We ran PBEsol+D3 on zinc-blende CdTe (F-43m) (+1.5% biaxial strain in the (001) plane, other dimensions held) and found that its calculated Eg is 0.65 eV. Experimentally, unstrained CdTe (cubic, F-43m) has a band gap of 1.44 eV (direct). When In2Ga2SeTe3 (Fmm2, orthorhombic) (+3% strain applied along the [010] axis) is calculated with PBE, the atomic volume is 30.9 Å3/atom.